Calculated properties

PBE+D3(BJ) predicts that ordered SnS₁.₅Se₀.₅ (space group Cm, monoclinic) has a formation enthalpy of -0.5 eV atom⁻¹.
MACE-MPA-0 (machine-learned potential) predicts that Ti₂Ta₃Nb₂C₇ (space group R3m, rhombohedral) has a formation enthalpy of -0.7 eV atom⁻¹.